Calculated properties

Q: What does DFT-PBEsol give for Cl16 Cs6 Ir3 Na3 O2 [P1] (intermediate pair configuration)?
A: The net spin moment of the cell is 2 μB, the largest spin moment on one atom is 0.421 μB and the interaction energy of the pair (negative for attraction) is -0.040 eV.

Task: estimate the r²SCAN50 result for a neutral vacant Cl site (Va_{Cl}) in Cl4 Cs2 O2 U1 [C2/m] (simulation box of 36 atoms).
Answer: net spin moment of the cell 1 μB